First-principles data

Calculations on a C interstitial (C_i) in 4H-SiC (P63mc, no. 186) (4H polytype, charge +1, spin 1/2, about C1 symmetry, nucleus: C with 4 Si at 1.84 to 1.90 Å, 2.79 Å from the atom with the most spin) with HSE06 yield an A(¹³C) principal value (smallest in magnitude) of 19.3 MHz, an intermediate-magnitude principal value of the ¹³C hyperfine tensor of 19.7 MHz, a ¹³C hyperfine principal value Azz (largest in magnitude) of 32.4 MHz and a core spin-polarisation contribution to the ¹³C Fermi contact term of -4.10 MHz.
With HSE06, we obtain for a vacancy (V_C) in C (Fd-3m, no. 227) (charge -2, spin 1, about C3v symmetry, nucleus: C with 4 C at 1.49 to 1.55 Å, 1.49 Å from the atom with the most spin, mean of 3 alike) an A(¹³C) principal value (smallest in magnitude) of -8.86 MHz, an intermediate-magnitude principal value of the ¹³C hyperfine tensor of -10.8 MHz, a ¹³C hyperfine principal value Azz (largest in magnitude) of -10.9 MHz and a core spin-polarisation contribution to the ¹³C Fermi contact term of 1.28 MHz.